Task: estimate the r²SCAN result for Cs$_{2}$SiTe$_{3}$ (C2/m, #12).
Answer: net spin moment 0.00 μB per atom

Task: estimate the r²SCAN result for HgZn$_{3}$Ge$_{2}$S$_{8}$ (C2, #5).
Answer: net spin moment 0.00 μB per atom

Q: What does r²SCAN give for Li$_{4}$MgPdHg$_{2}$ (I4/mmm, #139)?
A: The net spin moment is 0.00 μB per atom.

Task: estimate the r²SCAN result for Ag1 Ge1 In1 S4 (I-4, no. 82).
Answer: net spin moment 0.00 μB per atom

Q: What does r2SCAN+rVV10 give for K2TiNiH6 (P4/mmm) (remark: the magnetic order is undecided)?
A: The net spin moment is 0.11 μB per atom.

Task: estimate the PBEsol result for Li$_{5}$Pt$_{3}$Sb$_{3}$ (I$\bar{4}$m2, #119).
Answer: net spin moment 0.00 μB per atom

Task: estimate the r2SCAN+rVV10 result for CsCdP (P4/nmm).
Answer: net spin moment 0.00 μB per atom

Q: What does optB86b-vdW give for LuOBr (P4/nmm, #129)?
A: The net spin moment is 0.00 μB per atom.

Task: estimate the r²SCAN result for Zr$_{2}$B$_{2}$S (P$\bar{6}$m2, #187).
Answer: net spin moment 0.00 μB per atom

Task: estimate the r²SCAN result for LaPaN$_{2}$Se (Amm2, #38).
Answer: net spin moment 0.00 μB per atom

Task: estimate the HSE06 result for AsPO4 (Cc).
Answer: net spin moment 0.00 μB per atom

Task: estimate the r2SCAN+rVV10 result for Na$_{2}$MgSnTe$_{4}$ (I$\bar{4}$, #82).
Answer: net spin moment 0.00 μB per atom